r2SCAN run on Ca3Bi4 [Fdd2, No. 43] finished: B_0 = 32 GPa
r2SCAN run on sodium erbium fluoride (NaErF4) [I41/amd, No. 141] finished: B_0 = 83 GPa
r2SCAN+rVV10 run on CsNaAg2Te2 [P-3m1, No. 164] finished: B_0 = 31 GPa
r2SCAN run on LiSr3TaO6 [R-3c, No. 167] finished: B_0 = 102 GPa
r2SCAN run on barium manganese niobate (Ba3MnNb2O9) [P-3m1, No. 164] finished: B_0 = 143 GPa
r2SCAN+rVV10 run on Ca4InO5 [I4/m, No. 87] finished: B_0 = 120 GPa
r2SCAN run on La4CoNi [P21/m] finished: B_0 = 40 GPa
r2SCAN run on In2Ti6Si2O(PO4)12 [R-3, No. 148] finished: B_0 = 79 GPa
PBEsol run on La3MgN [Pm-3m, No. 221] finished: B_0 = 61 GPa
r2SCAN run on Ba2HfTiO6 [P4/mmm, No. 123] finished: B_0 = 175 GPa
r2SCAN run on TiPdGe [P-62m] finished: B_0 = 163 GPa
r2SCAN run on Sc4ZnS2 [Cmcm, No. 63] finished: B_0 = 88 GPa
r2SCAN run on Pr2PdSi3 [P6/mmm, No. 191] finished: B_0 = 101 GPa
r2SCAN run on Sr3MgZn3 [Imm2, No. 44] finished: B_0 = 27 GPa
r2SCAN run on CdAlSbTe [Pmm2, No. 25] finished: B_0 = 46 GPa
r2SCAN+rVV10 run on ScTe2 [P-3m1, No. 164] finished: B_0 = 28 GPa